stannite-type Cu2HgSnTe4, +1.5% equibiaxial strain in (100) by r2SCAN => elastic strain energy 2.246 meV atom⁻¹, average in-plane normal stress (+ tensile, − compressive) 0.813 GPa
Ta2CrFeRu2 in C2/m, #12, under uniaxial strain of +4.5% in the [100] direction, other dimensions fixed by MACE-MPA-0 (machine-learned potential) => elastic strain energy 27.35 meV atom⁻¹, uniaxial stress (+ tensile, − compressive) 12.31 GPa